Calculated properties

We ran SevenNet-0 (machine-learned potential) on rhombohedral Nb₄Ta₃ (R3m) and found that its softest optical mode frequency at q = 0 (negative if unstable) is 64.71 cm⁻¹. When reidite (zirconium(IV) silicate) (+1.5% (110) biaxial strain, out-of-plane dimension fixed) is calculated with rigid-ion Morse (force field), the elastic strain energy is 8.158 meV atom⁻¹ and the mean in-plane stress σ∥ (positive = tensile) is 8.367 GPa.